pentaniobium trisilicide (Fmmm), Hf-for-Nb substitution (Hf_Nb) (4-fold site), on 1 of 20 sublattice sites by v2-sregTM => density of states N(E) averaged over approximately E_F ± 0.4 eV 0.387 states/eV per atom
D022 niobium trialuminide (I4/mmm), Co-for-Al substitution (Co_Al) (site 2 of 2), on 1 of 27 sublattice sites by HSE06 => density of states N(E) averaged over approximately E_F ± 0.4 eV 0.208 states/eV per atom, spin polarisation in the vicinity of the Fermi level -4.24 %, largest atomic spin magnetic moment 2.004 μB
Sc2IrCu (Fm-3m), Zr-for-Sc substitution (Zr_Sc), on 1 of 16 sublattice sites by EV93 => density of states N(E) averaged over approximately E_F ± 0.4 eV 0.610 states/eV per atom
SrY4Se5 (R-3m) by LDA => density of states N(E) averaged over approximately E_F ± 0.4 eV 0.424 states/eV per atom
HfTaS2Se2 (P2/m) by r²SCAN+rVV10 => density of states N(E) averaged over approximately E_F ± 0.4 eV 0.361 states/eV per atom
Ti2Pt2NiCuAl2 (P-4m2) by BEEF-vdW => density of states N(E) averaged over approximately E_F ± 0.4 eV 0.624 states/eV per atom
Ni7Cu5 (Pmm2) by HSE12s (remark: doubtful: the run may have ended in a false, metastable or unconverged electronic or spin state) => density of states N(E) averaged over approximately E_F ± 0.4 eV 0.268 states/eV per atom, spin polarisation in the vicinity of the Fermi level -8.24 %, largest atomic spin magnetic moment 1.007 μB
PdAu7 (Fm-3m) by r²SCAN+SOC => density of states N(E) averaged over approximately E_F ± 0.4 eV 0.273 states/eV per atom
Nb13Au3 (Pmmm) by LDA => density of states N(E) averaged over approximately E_F ± 0.4 eV 1.065 states/eV per atom
Ta5WAl2C4 (P-3m1), neutral W-on-Ta antisite (W_Ta) (site 3 of 3), cell size N_atoms = 48 by r²SCAN+SOC => density of states N(E) averaged over approximately E_F ± 0.4 eV 0.322 states/eV per atom
Ba2YbBiO6 (R-3), neutral H in an interstitial position (H_i), cell size N_atoms = 30 by r²SCAN (remark: doubtful) => density of states N(E) averaged over approximately E_F ± 0.4 eV 1.302 states/eV per atom
YZnIn2 (P4/mmm), La-for-Y substitution (La_Y), on 1 of 8 sublattice sites by r²SCAN => density of states N(E) averaged over approximately E_F ± 0.4 eV 0.354 states/eV per atom